{"formula": "gaseous Se(OH)(OEt)", "case": "name: ethoxo(hydroxo)selenium", "xc": "ωB97M-V//ωB97X-D3(BJ)", "proportion of Se 4p character in the extra electron's orbital in the optimised anion structure [%]": 58, "proportion of O 2p character in the extra electron's orbital in the optimised anion structure [%]": 36}